Compound	Symmetry	System	Functional	Remark	Result
MgZnO₂ (Pmc21) with 12.5% of the Mg sites occupied by Ce (2.6×10²¹ cm⁻³)	-	ordered alloy, periodic array of neutral dopants, at the undoped r2SCAN lattice, no spin-orbit coupling	r2SCAN meta-GGA	not checked against measurements	net magnetic moment per dopant 1.1 μB; local magnetic moment of Ce 0.92 μB; local magnetic moment on the neighbors of Ce -0.03 μB
bare Co(0001)	-	ordered monolayer of the phosphonic acid C6H6F9O3P (R-PO(OH)2 → RPO3H* + ½ H2, R = 1H,1H,2H,2H-perfluorohexyl)	rev-vdW-DF2	not checked against measurements; a small difference, which magnifies errors	differential reaction energy per molecule from 2.72 to 3.17 molecules/nm² (negative = favorable) -3.1 eV; differential reaction energy per molecule from 3.17 to 3.81 molecules/nm² (negative = favorable) -2.8 eV
amorphous InGaZnO_x (In/Ga/Zn molar ratio 10/1/1)	-	O atom (bonded to 2 In, 1 Ga and 1 Zn; 2.70 Å from the defect) at interstitial H (charge -1; as H on metal; nearest metals Ga at 1.6 Å, In at 2.9 Å, In at 3.1 Å, Zn at 3.2 Å and In at 3.3 Å)	r2SCAN meta-GGA	such values missed their lab check; a learned potential made the glass; the structure isn't a minimum in HSE06; usually not the lowest form at this charge	¹⁷O QCC (C_Q) -1.75 MHz; asymmetry parameter of the nuclear quadrupole interaction 0.45
reaction Mo((CH3)3CN)2(NH3)* → Mo((CH3)3CNH)((CH3)3CN)(NH2)* on Mo/N-terminated β-Mo2N(001)	-	-	rev-vdW-DF2	this method puts whole depositions too far uphill; the program warned about an electronic state	ΔE_rxn (species adsorbed separately) -0.54 eV
BN	F-43m	recoiling N atom, bonded to 4 B, 184-atom cell at 0 K, kicked along [0.32 -0.48 1], 26° from pointing at a bonded neighbour, on a line that passes 0.6 Å from the N atom 4.4 Å ahead, one trajectory after a recoil of 56.3 eV	r2SCAN molecular dynamics	-	displacement of the primary knock-on atom from its lattice site at 2.43 fs 0.65 Å; displacement of the primary knock-on atom from its lattice site at 3.7 fs 0.94 Å; displacement of the primary knock-on atom from its lattice site at 5.16 fs 1.20 Å; displacement of the primary knock-on atom from its lattice site at 8.13 fs 1.68 Å; displacement of the primary knock-on atom from its lattice site at 11.37 fs 2.17 Å; displacement of the primary knock-on atom from its lattice site at 17.13 fs 2.69 Å
Au diffusion along the coincidence interface of Ir(111) with O-terminated α-quartz SiO2(0001)	-	matched at 13:4 surface cells, rotated by 13.9°, SiO2 strained by -0.4% and -0.4%	DFT (PBEsol)	the same calculation in r2SCAN missed its lab check; an idealized interface	E_seg relative to the most stable bulk Ir site (negative = bound) -1.49 eV
Si(111), with one H on each top Si atom	-	etch step (*Si)SiI3 + I2(g) → *SiI + SiI4(g) (I2 breaking the last Si-Si back bond; once the site has reacted with 2 HI), 1.15 nm² cell	RPBE//r2SCAN+rVV10	not checked against measurements; may include the relief of strain in an etched pit; other bonds change too	relative energy of the separated products (separated reactants = 0) -2.13 eV; energy of the adsorbed products relative to the separated reactants -1.98 eV; desorption energy E_des of the volatile product -0.14 eV
borosilicate glass (BSG) with 4 B atoms per 15 Si atoms (Si₃₀B₈O₇₂ cell)	-	one He atom, at one cell's bottleneck, in a ring of 8 Si and 8 O atoms, centred 2.14 Å from the nearest atom of the undisturbed glass, closest contact He to O 2.36 Å	transition-state theory on r2SCAN+rVV10	not checked against measurements; the glass is a bond-switching model; uncertain by an order of magnitude or more; a real film may be far more permeable	decadic logarithm of the gas permeability coefficient in mol·m⁻¹·s⁻¹·Pa⁻¹ for that cell at infinite dilution and 25 °C -16.2; decadic logarithm of the gas permeability coefficient in mol·m⁻¹·s⁻¹·Pa⁻¹ for that cell at infinite dilution and 200 °C -14.8; decadic logarithm of the gas permeability coefficient in mol·m⁻¹·s⁻¹·Pa⁻¹ for that cell at infinite dilution and 400 °C -14.1; decadic logarithm of the gas permeability coefficient in mol·m⁻¹·s⁻¹·Pa⁻¹ for that cell at infinite dilution and 900 °C -13.3
GaN(10-10) terminated by one OH per top Ga and one H per top N, after OH→Br substitution of 1.0 per nm²	-	reaction OH(surface) + 1/2 Br2(g) → Br(surface) + 1/2 O2(g) + 1/2 H2(g), 0.99 nm² cell	RPBE//r2SCAN+rVV10	not checked against measurements	average reaction energy from zero to this coverage 1.35 eV
MgAl₂O₄ (amorphous)	-	reaction Al-O + HF → Al-F + H-O of one molecule with one Al-O bond, at one 1.77 Å bond picked as typical, with the attacked Al bonded to 4 O, and the leaving O to 1 Al and 3 Mg at angles of 104°, 115° and 128° to the bond	rev-vdW-DF2 on r2SCAN+rVV10 geometries	the same calculation in r2SCAN+rVV10 missed its lab check on reaction energies; a learned potential made the glass; other bonds change too; the search is unsure in glasses with a metal; the molecule falls apart with no barrier; the attacked bond doesn't fully break	energy of reaction from the separated gas molecule and glass, negative when energetically favored -0.31 eV
amorphous oxide of In and Zn in the atomic ratio 1:3	-	O atom (bonded to 1 In and 3 Zn; 3.73 Å from the defect) at an O vacancy with one H 2.5 Å away (charge -1; as H on metal; the missing O was bonded to 1 In and 3 Zn; the metals nearest to the vacant site are Zn at 1.5 Å, Zn at 1.7 Å, In at 2.1 Å, Zn at 2.1 Å and Zn at 3.1 Å)	HSE06 on r2SCAN geometries	such values missed their lab check; a learned potential made the glass; it may ionize in a larger cell; metals trap two of the electrons, and in HSE06 such forms are almost never as stable as charge +1	¹⁷O QCC (C_Q) 3.40 MHz
Si₂N₂O (amorphous)	-	reaction Si-N + CH3OH → Si-OCH3 + H-N of one molecule with one Si-N bond, at one 1.73 Å bond picked for a low transition state, with the attacked Si bonded to 1 O and 3 N, and the leaving N to 3 Si at angles of 93° and 156° to the bond	PBE0-D3(BJ) on r2SCAN+rVV10 geometries	a learned potential made the glass	calculated zone-center band gap of the bare supercell before adding the molecule 4.96 eV; calculated supercell band gap at Γ with the unreacted molecule nearby 5.04 eV
bare (110) surface of RuO₂	-	ordered monolayer of the amine C12H27N (R-NH2 → RNH2*, R = dodecyl)	rev-vdW-DF2	not checked against measurements; r2SCAN+rVV10's magnetism here may be an artefact; a small difference, which magnifies errors; at one density or more, not every molecule is bonded to the surface; at one density or more, without spin, though the layer may be magnetic	differential reaction energy per molecule from 3.40 to 5.10 molecules/nm² (negative = favorable) -1.2 eV
CH₃C(CH)O adsorbed on RuAl(110) exposing both Al and Ru atoms	-	-	rev-vdW-DF2	-	smallest bond length between C of the adsorbate and Ru of the surface 2.06 Å; smallest bond length between C of the adsorbate and Al of the surface 2.34 Å; smallest bond length between O of the adsorbate and Al of the surface 1.92 Å; smallest bond length between O of the adsorbate and Ru of the surface 2.28 Å; maximum C-H bond length within the adsorbate 1.11 Å; length of the longest C-C bond within the adsorbed species 1.50 Å
CN adsorbed on the Ir(100) surface	-	-	optB88-vdW//rev-vdW-DF2	the same calculation in rev-vdW-DF2 missed its lab check	ΔEf (vs. CH₄(g), NH₃(g), H₂(g)) 1.59 eV
alpha-aluminium oxide	R-3c, no. 167	complex formed by a carbon dopant on an aluminum site and a carbon dopant on an aluminum site, charge +3, spin 1/2, about C1 symmetry, nucleus: C with 3 O at 1.27 to 1.31 Å, part of the defect, 4.17 Å from the atom with the most spin	HSE06 hybrid DFT	-	¹³C hyperfine tensor eigenvalue with the smallest absolute value -0.24 MHz; ¹³C hyperfine principal value A2 (intermediate in magnitude) -0.29 MHz; largest-magnitude principal value of the ¹³C hyperfine tensor 0.41 MHz; core polarisation term of the ¹³C isotropic HFCC 0.01 MHz